Calculated properties

At the RPBE ΔSCF on r2SCAN+rVV10 geometries level, a surface O atom (bonded to Ir, and to C of the adsorbate; 0.8 Å above the adsorbate-free surface's top heavy atom) beside reacted acetic acid (split into C2H3O (on Ir and O) and OH (on Ir)) on 0.25 ML O(fcc)/Ir(111)-(2×2) (surface concentration Γ = 0.98 nm⁻²) (remark: other products may be lower) shows a core-level O 1s binding energy (from the Fermi level, calibrated to one measured line) of 531.14 eV.

At the optB88-vdW//rev-vdW-DF2 level, CH<sub>2</sub>CCCHCHC(a) → CHCCCHCHC(a) + H(a) on IrAl(110)-Al/Ir (remark: the same calculation in rev-vdW-DF2 missed its lab check) shows an activation barrier from the adsorbed reactant of 1.32 eV.

At the transition-state theory on ωB97M-V//PBE0-D3(BJ) level, the gas-phase reaction BiPh3 + H2O → BiPh2(OH) + C6H6 (remark: not checked against measurements; the barrier from the reactants' complex may be much higher) shows a log10 of the rate per molecule in s⁻¹ under 100 Pa of the co-reactant (200 °C) of -13.0, a log10 of the rate per molecule in s⁻¹ under 100 Pa of the co-reactant (300 °C) of -10.3 and a log10 of the rate per molecule in s⁻¹ under 100 Pa of the co-reactant (400 °C) of -8.4.

According to ωB97M-V/SMD//B3LYP-D4, the silicon nitride wet-etch step in which aqueous F⁻ with NH<sub>4</sub>⁺ breaks the Si-N bond of the model cluster Si(NH<sub>2</sub>)<sub>2</sub>F-NHSiH<sub>3</sub> (3 additional explicit water molecules, 1 M preassociated etchant, associative pathway) (remark: this method missed its lab check) has an electronic energy of the reactant complex relative to the separated reactants of -41.7 kJ/mol, an electronic energy of the first transition state relative to the separated reactants (Si-F forms) of -26.5 kJ/mol, an electronic energy of the first intermediate relative to the separated reactants (adduct) of -71.0 kJ/mol, an electronic energy of the second transition state relative to the separated reactants (H transfer) of -31.4 kJ/mol, an electronic energy of the second intermediate relative to the separated reactants (adduct) of -46.1 kJ/mol and an electronic energy of the third transition state relative to the separated reactants (Si-N breaks) of -27.3 kJ/mol.

At the r2SCAN+rVV10 level, a freestanding (101)-oriented tetragonal HfO<sub>2</sub> (P42/nmc) thin film with a thickness of 3 cation layers (orientation given in the axes of a 3.6 × 3.6 × 5.2 Å cell, both faces clean) (remark: not checked against measurements; the k-mesh can miss a band edge) shows an ionisation energy (mean of both faces) of 7.17 eV, an electron affinity (mean of both faces) of 2.35 eV and a calculated band gap (counting any surface states) of 4.8 eV.

At the r2SCAN level, the Σ97 (978)[11-2] symmetric tilt grain boundary in bcc W (remark: not checked against measurements) shows a work of separation to the crystal's plain, relaxed faces of 5.09 J/m² and a work of cleaving the perfect crystal on the boundary's planes of 7.84 J/m².

At the HSE06 level, a copper substitutional on silicon in alpha-quartz SiO<sub>2</sub> (most favourable atomic arrangement for each defect charge) (remark: the supercell may bias an open shell's anisotropy; not checked against measurements) shows a change in formation energy at a hydrostatic volume change of -1.5% (charge -1, Fermi level at the valence band top) of 24 meV, a change in formation energy at a hydrostatic volume change of +1.5% (charge -1, Fermi level at the valence band top) of -24 meV, a change in formation energy at -2% biaxial strain in the (001) plane (charge -1, Fermi level at the valence band top) of 94 meV, a change in formation energy at +2% biaxial strain in the (001) plane (charge -1, Fermi level at the valence band top) of -114 meV, a change in formation energy at -1% strain under uniaxial stress along [100] in the most favourable orientation (charge -1, Fermi level at the valence band top) of 6 meV and a change in formation energy at +1% strain under uniaxial stress along [100] in the most favourable orientation (charge -1, Fermi level at the valence band top) of -49 meV.

At the scalar-relativistic CCSD(T) level, a two-atom system of uncharged F and Pt in free space (head-on impact, CM-frame energies, lowest electronic state obtained) (remark: not checked against measurements; lacks spin-orbit coupling, which matters here) shows a distance of closest approach (at 1 eV) of 1.469 Å, a distance of closest approach (at 3 eV) of 1.416 Å, a distance of closest approach (at 10 eV) of 1.302 Å, a distance of closest approach (at 30 eV) of 1.142 Å, a distance of closest approach (at 100 eV) of 0.922 Å and a distance of closest approach (at 300 eV) of 0.711 Å.

According to r2SCAN, an In atom (with a share of the trapped electrons; neighbours O at 2.12, 2.15, 2.18 and 2.32 Å; nearest metal Ga at 2.81 Å; 1.89 Å from the defect) at an O vacancy (charge 0; the missing O was bonded to 1 In and 2 Ga; nearest metals Ga at 1.5 Å, In at 1.9 Å, Ga at 2.7 Å, Zn at 3.2 Å and Zn at 3.3 Å) in low-density amorphous structure of InGaZnO<sub>4</sub> at 4.75 grams per cubic centimetre (remark: a learned potential made the glass) has a gain of s electrons in the atom's sphere (relative to the same atom without the defect) of 0.08.

According to r2SCAN, the (1 1 -2 10) symmetric tilt boundary about the [1-100] axis in hexagonal close-packed Ru has a radius of the largest interstitial hole, to the nearest nucleus of 2.21 Å.

At the r2SCAN on r2SCAN+rVV10 geometries level, a proton bound to O at the 180° domain wall on (11-20) in R3c LiTaO3 (wall of Y type, charge +1, defect at (0.25, 0.625, 0.875) in the non-polar parent phase's rhombohedral cell, coverage of one defect per 81 Å² of wall) (remark: not checked against measurements) shows a barrier for the same area of wall without the defect of 0.116 eV.

At the TASK level, a Si dangling bond (backed by three Si) near the interface of HfO2 on Si(001) (0.6 Å into the Si from interface 1, the upper (001) face of Si against HfO2) (remark: one site in one model; shallow levels aren't counted) shows a stable charge with the Fermi level at the VBM of Si of 0.00 e and a stable charge with the Fermi level at the CBM of Si of -1 e.